Calculations on Sr$_{2}$IrH$_{5}$ (I4mm, tetragonal) with DFT (PBEsol) yield a formation energy of -0.64 eV per atom.

With DFT (LDA), we obtain for Pb$_{5}$Si$_{3}$ (Amm2, orthorhombic) a formation energy of 0.34 eV per atom.

With HISS, we obtain for SrCr$_{2}$C$_{2}$ (I4/mmm, tetragonal) a density of states within about 0.2 eV of the Fermi level of 0.085 states/eV per atom, a spin polarisation near the Fermi level of 95.46 % and a largest spin moment on one atom of 2.885 μB.

Calculations on Ta2NbRuN4 (Pmm2) with PET-OMat-S (machine-learned potential) yield a lowest optical phonon at the zone centre (negative if imaginary) of -188.8 cm⁻¹.

Calculations on AlNiF$_{6}$ (R$\bar{3}$, rhombohedral) (on the lattice of CrNiF6) with DFT (r2SCAN) (remark: doubtful: two programs disagree under PBEsol) yield a net magnetic moment of 0.38 μB per atom.

Calculations on Ti$_{3}$Co (Immm, orthorhombic) (+1.5% shear strain between [100] and [001]) with CHGNet 0.3.0 (machine-learned potential) (remark: without LO-TO splitting) yield a highest zone-center phonon frequency of 198 cm⁻¹.

Calculations on SrGeN$_{2}$O$_{8}$ (C2/m, monoclinic) with hybrid DFT (HSE06) yield a mean electron effective mass of 0.72 electron masses.

With SevenNet-l3i5 (machine-learned potential), we obtain for MoPt$_{2}$Ni (P4/mmm, tetragonal) an elastic constant C44 of 112.5 GPa, a Poisson's ratio (Hill average) of 0.333, a longitudinal speed of sound in a polycrystal of 4.396 km/s, a transverse speed of sound in a polycrystal of 2.200 km/s and an elastic Debye temperature of 301.7 K.

With DFT (LDA), we obtain for SnMgTe2 (P3m1) a volume of 32.3 Å³ per atom.

Calculations on HfPtPdZn (I$\bar{4}$m2, tetragonal) with HISS yield a density of states within about 0.2 eV of the Fermi level of 0.153 states/eV per atom and a mean Fermi velocity of 3.480 10⁵ m/s.

With GAM, we obtain for PdNi$_{2}$Ge$_{4}$ (R$\bar{3}$m, rhombohedral) (+1.5% biaxial strain in the (0001) plane) a density of states within about 0.2 eV of the Fermi level of 0.365 states/eV per atom, an energy relative to the unstrained cell of 4.136 meV/atom and a mean in-plane stress, positive in tension of 2.903 GPa.

Calculations on Pt3Cd2Cu (P-3m1) with OFR2 yield a density of states within about 0.2 eV of the Fermi level of 0.540 states/eV per atom.

Calculations on ordered Hg$_{0.2}$Zn$_{0.8}$S$_{0.6}$Se$_{0.4}$ (R3m, rhombohedral) with Hartree-Fock yield a calculated band gap of 7.29 eV.

With DFT (PBEsol), we obtain for InGaZnO$_{4}$ (R3m, rhombohedral) (-3% biaxial strain in the (0001) plane) a volume of 11.3 Å³ per atom.

Calculations on Zr$_{3}$GeO$_{8}$ (C2/m, monoclinic) with DFT (PBEsol) (remark: without LO-TO splitting) yield a highest zone-center phonon frequency of 773 cm⁻¹.

Calculations on TaRhGe (F$\bar{4}$3m, cubic) with DFT (PBEsol) yield a volume of 17.2 Å³ per atom.